Computed values

yttrium monoselenide in P63/mmc by DFT (r2SCAN) => CIELAB lightness 82, a* -2, CIE 1976 b* coordinate 21, C*ab 21
In2PuO6 in P42/mnm by r2SCAN+U => energy above hull (E_hull) 121 meV per atom, calculated density 7.83 g/cm3
Cr2RhWO8 in Cmmm by hybrid DFT (HSE06) => computed bandgap energy 1.20 eV
LiTlAl2Br8 in P-3 by r2SCAN shifted to the HSE06 gap + spin-orbit coupling => refractive index extrapolated to infinite wavelength 1.87, high-frequency dielectric constant 3.51, 589 nm refractive index 1.92, long-wavelength birefringence 0.010, birefringence at 589 nm 0.012, Abbe number Vd 28